Simulation summary

r²SCAN run on Ba₂Au₆ZnAl in #166 finished: L* (CIELAB colour) = 80, CIE a* = -2, color parameter b* = -1, metric chroma C*_ab = 3
r²SCAN+U run on Rb4AcNp3O12 in C2/m finished: largest sphere-integrated spin magnetisation = 1.67 μB
r²SCAN+rVV10 shifted to the HSE06 gap run on LiZnPSe₄ in #82 finished: refractive index extrapolated to infinite wavelength = 2.39, ion-clamped dielectric constant = 5.73, refractive index at 589 nm = 2.54, double refraction at long wavelengths = 0.109, birefringence at 589 nm = 0.115, Abbe number (ν_d) = 12
r²SCAN run on YZrAs in #129 finished: J_s = 0.098 T, P(E_F) = -22 %
r²SCAN run on MgW₂Ir₃ in #123 finished: L* (CIELAB colour) = 81, CIE a* = -3, color parameter b* = 0.00, metric chroma C*_ab = 3
r²SCAN+rVV10 run on C₇H₅KO₅S in #2 finished: calculated direct gap E_g^dir = 3.91 eV
r²SCAN+rVV10 run on K₃Ce₃PaS₈ in #166 finished: mean atomic volume = 29.6 Å³ per atom
r²SCAN run on ZrNi6Al6 in Immm finished: closest Ni–Ni contact distance = 2.43 Å, closest Ni–Al contact distance = 2.44 Å, closest Zr–Al contact distance = 2.76 Å